Computed values

(11-20)-oriented Sc2SbSe surface (R-3m, No. 166), slab thickness = 9.9 Å by DFT-LDA (remark: doubtful: it includes the strain energy of another functional's geometry) → surface energy 1.11 J/m2
(100)-oriented Sc5AsSe4 surface (Immm, No. 71), slab thickness = 7.6 Å by HSE06 hybrid DFT (remark: doubtful: it includes the strain energy of another functional's geometry) → surface energy 0.97 J/m2
(11-20)-oriented HfZrCTe surface (P-3m1, No. 164), slab thickness = 3.5 Å by HSE06 hybrid DFT (remark: doubtful: it includes the strain energy of another functional's geometry) → surface energy 1.28 J/m2
RbCdIrCl6 (P312), (11-20) surface, 9.8 Å film by HSE06 hybrid DFT → surface energy 0.34 J/m2
(101)-oriented Sr2Sb2Te surface (I4/mmm, No. 139), slab thickness = 4.2 Å by HISS (remark: doubtful: it includes the strain energy of another functional's geometry) → surface energy 0.33 J/m2
(11-20)-oriented CrZrCN surface (R3m, No. 160), slab thickness = 9.4 Å by DFT (PBEsol) (remark: not the ground state; doubtful) → surface energy 2.45 J/m2
Ba2Si (Pnma), (010) surface, 5.3 Å film by SevenNet-0+D3(BJ) (machine-learned potential) → surface energy 0.28 J/m2
CrMn2Al (P4/mmm), (110) surface, 4.0 Å film by DFT (PBEsol) (remark: doubtful) → surface energy 2.46 J/m2